Computed values

We ran PBEsol ΔSCF on r²SCAN+rVV10 geometries on a surface Rh atom (bonded to 9 Rh, and to N of the adsorbate; 0.2 Å above the adsorbate-free surface's top heavy atom; one of 2 alike) beside intact adsorbed Sn(NMe2)4 on bare Rh(111) slab (coverage 1.01 × 10¹⁴ cm⁻²) (remark: its lab check passed, but had no case like this; partly dissociated, with a bond stretched by over 18%; at best metastable, as a reacted form is lower) and found that its Rh 3d5/2 binding energy (referenced to the Fermi level, calibrated to one measured line) is 307.20 eV and its binding energy offset of the rhodium 3d5/2 photoemission peak from the substrate's own peak is -0.02 eV.